DFT results

beta-gallium(III) oxide, Li atom occupying a Ga lattice site paired with a Ti atom occupying a Ga lattice site by PBE0 → transition level above valence band (+2/+1) 0.91 eV, transition level above valence band (+1/0) 1.39 eV, transition level above valence band (0/-1) 1.56 eV
baddeleyite-type hafnia, In atom occupying a Hf lattice site paired with a Sr atom occupying a Hf lattice site by HSE06 (remark: the host may rearrange around In_Hf–Sr_Hf(0)) → net spin moment (charge 0) 1 μB
K2AgSbS4 [Pnn2], K vacancy, site 2b at 0 0.5 0.34 by r²SCAN+rVV10 with HSE06 band edges (remark: further charges may be stable) → zero phonon line (electron capture at charge 0) 1.95 eV, relaxation energy (electron capture at charge 0) 0.43 eV, mean phonon energy (electron capture at charge 0) 28 meV, lower bound on the Huang Rhys factor (electron capture at charge 0) 15.5, classical barrier to nonradiative capture (electron capture at charge 0) 1.34 eV, emission peak if radiative (electron capture at charge 0) 1.52 eV
inverse spinel magnesium ferrite(110) surface [Imma], outermost layer half a plane of Fe, subsurface MgFeO4 by r²SCAN+U → surface energy 1.46 J/m2
Sn(PF6)F [P1], O atom occupying a F lattice site, Wyck. 1a, frac. coords. 0.03 0.95 0.43 by r²SCAN+rVV10 with HSE06 band edges → transition level above valence band (+1/0) 1.28 eV, transition level below conduction band (+1/0) 4.96 eV, transition level above valence band (0/-1) 1.45 eV, transition level below conduction band (0/-1) 4.79 eV
BaCa14Mg(011) surface [Amm2], outermost layer Ca3Mg, subsurface 4 Ca by r2SCAN → work function 2.89 eV
Ag2GeO3 (silver metagermanate) [P212121], Al atom occupying a Ge lattice site by r²SCAN with HSE06 band edges (remark: further charges may be stable) → unpaired electrons (charge 0) 1, unpaired electrons (charge -1) 0.00
LaCo5(011) surface [Imma], outermost layer Co, subsurface Co and 4 Co by r2SCAN → work function 4.86 eV
molysite (FeCl3) [R-3], (10-17) surface, ending in Cl over Fe, from the bulk band edges by r²SCAN+U+rVV10 → ionization energy 8.24 eV
Ba6SrZr(BO3)6 [R-3], Ni atom occupying a Zr lattice site, defect formation energy minimized over growth conditions by r²SCAN with HSE06 band edges (remark: further charges may be stable) → formation energy with Fermi level in mid gap -1.28 eV
CaCo2P2(001) surface [I4/mmm], outermost layer half a plane of Ca, subsurface P by r2SCAN → tensile surface stress averaged over directions 1.8 N/m
SrY2Si3O10 [P-1], H interstitial by r²SCAN with HSE06 band edges → transition level above valence band (+1/-1) 4.45 eV, transition level below conduction band (+1/-1) 2.37 eV